First-principles data

Compound, System, Theory, Remark, Result
Al(CH3)2F adsorbed on Al-terminated γ-TiAl(110), -, rev-vdW-DF2, this method missed its lab check, "adsorption energy, with more negative values meaning stronger binding -1.40 eV; E_f (vs. Al(s), CH4(g), HF(g), H2(g)) -1.49 eV"
electron-induced loss of a singly charged chlorine cation from gas-phase ZnFCl leaving neutral ZnF and 2 free electrons, -, CCSD(T)//ωB97X-D3(BJ), not checked against measurements, minimum energy thermochemically required for the reaction at 0 K 17.35 eV
bare W(110), "HfI4 adsorbed on a full inhibitor layer of 3-hexyne (bound by hexyne → C6H9* + ½ H2; 3.4 per nm²), less one molecule per cell,, 1.48 nm² cell", transition-state theory on optB88-vdW//r2SCAN+rVV10, not checked against measurements; with estimated vibrations, activation energy for molecular desorption from the Arrhenius equation at 250 °C 0.89 eV; log10 of the molecular desorption rate constant in s⁻¹ at 150 °C 8.2; log10 of the molecular desorption rate constant in s⁻¹ at 250 °C 10.2; log10 of the molecular desorption rate constant in s⁻¹ at 350 °C 11.6
4H-SiC, "phosphorus in an interstitial position (P(i)), 4H polytype, +3 charge state, defect concentration 1×10²⁰ cm⁻³, free-carrier scattering neglected", HSE06 (partly with r2SCAN force constants) + T-matrix and Boltzmann transport, "the same calculation in r2SCAN missed its lab check on dopants that give free carriers; the defect's scattering is probably a little low; from a small supercell, whose images affect the defect strongly", κ_lat perpendicular to c at room temperature 280 W/mK; κL ∥ c at room temperature 238 W/mK
elementary step SiBrI3* → SiBrI2* + I* on the HfSi(210) surface, -, non-spin-polarized r2SCAN+rVV10//rev-vdW-DF2, the same calculation in rev-vdW-DF2 missed its lab check; these minima needn't be the lowest, "forward energy barrier measured from the nearest reactant-side minimum along the reaction path 0.063 eV; Ea,rev from the local minimum directly following the TS 0.039 eV"
gaseous BCl3, name: boron trichloride, ωB97M-V//ωB97X-D3(BJ), -, "E(cation, optimized) − E(cation, neutral geometry) -0.22 eV"
gas-phase reaction AuMe(C2H4) → AuMe + C2H4, -, CCSD(T)//PBE0-D3(BJ), -, bond dissociation energy at 298 K (as an enthalpy) 107.2 kJ mol⁻¹
vacant O site near the boundary between Al2SiO5 and GaN(0001), "0.8 Å into the amorphous Al2SiO5 from interface 1, the Ga face, (0001), of GaN against Al2SiO5, total charge +1, reaction: H in the O vacancy → the vacancy + H on a nearby anion", r2SCAN, one path at one site in one model; the products have a lower arrangement; not checked against measurements, "back-reaction barrier, Eb,rev 1.07 eV; energy of the final state relative to the initial state 1.44 eV"
surface decomposition of CH2N* to HCN* + H* on the Si termination of TiSi2(111) in the C54 phase, -, rev-vdW-DF2, this method missed its lab check, transition-state energy relative to the adsorbed reactant 0.55 eV
reaction CH2CHCHCH2* + O* → CH2CHCHCH* + OH* on the Ru(10-15) surface, -, harmonic transition-state theory on rev-vdW-DF2, this method missed its lab check on barriers, base-10 logarithm of the per-site forward rate constant in s⁻¹ at 200 °C and unit coverages -5.2; base-10 logarithm of the per-site forward rate constant in s⁻¹ at 300 °C and unit coverages -2.0; base-10 logarithm of the per-site forward rate constant in s⁻¹ at 400 °C and unit coverages 0.1; log10 of the reverse reaction rate per site in s⁻¹ at unit coverages and 300 °C 2.8
amorphous Al2O3/amorphous InGaZnO4 heterostructure, O atom (bonded to 3 Al at 1.76 to 1.89 Å; 2.7 Å from the defect's centre; 2.4 Å into the amorphous Al2O3 from the interface) at an O vacancy (charge +2; 2.0 Å into the amorphous Al2O3 from the interface) in a stack, HSE06 ΔSCF, atoms' shifts narrowly missed their lab check; one small model of the interface; includes a wider rearrangement of the stack; the band offset between the layers probably has the wrong sign, O 1s binding energy shift relative to the average inside the defect-free amorphous InGaZnO4 0.47 eV
an O vacancy with added 2 H near the interface of amorphous HfO2 on amorphous InGa3Zn2O8, 1.0 Å into the amorphous HfO2 from interface 1, HSE06, one site in one model, total spin magnetic moment (q = 0) 0.00 μB
PF3 adlayer on Al-terminated RuAl(100), cell cross-section 1.07 nm^2, harmonic free energies on rev-vdW-DF2, "not checked against measurements; rough, and ignores reactions; a lower bound, as no denser layer was counted", "equilibrium surface density of the adlayer, 200 °C, 10 Pa PF3 2.8 per nm²"
"the aqueous cleavage of the Si-C bond of Si(OH)3-CH2OH (a cluster model of a low-k film, as made or after a plasma) by water", "3 further explicit waters, in pure water, associative path", ωB97M-V/SMD//B3LYP-D4, this method missed its lab check, Gibbs free energy of activation ΔG‡ at 25 °C for the greatest climb from the reactants or any previously reached minimum 169.2 kJ mol⁻¹; common logarithm of the transition-state theory (TST) rate per bond per second in pure water at 25 °C -16.8
nitrogen incorporated in place of oxygen in an amorphous In-Zn-O network (In-to-Zn ratio of 1 to 1), "charge +1, as N bonded to an O, with O bonded to Zn at 1.97 Å, In at 2.26 Å, Zn at 2.48 Å, and N bonded to Zn at 1.89 Å, Zn at 1.99 Å, In at 2.12 Å", r2SCAN, a learned potential made the glass, d_O-N 1.516 angstrom; harmonic wavenumber of the highest localised defect vibration (host immobilised) 754 cm⁻¹; atoms-in-molecules (AIM) charge on that oxygen atom -0.87 e; atoms-in-molecules (AIM) charge on that nitrogen atom -0.87 e
interstitial O2 molecule in 2:3:1 amorphous In-Ga-Zn oxide (ratio In:Ga:Zn), "cavity-adjacent position occupied in the 0 charge state by spin-triplet O2, both O atoms uncoordinated by metal", HSE06, "a learned potential made the glass; not checked against measurements, and a related check on crystals missed; one site in one model", (0/2-) CTL below the CBM 0.77 eV; (0/-) CTL below the CBM 0.30 eV; (-/2-) CTL below the CBM 1.23 eV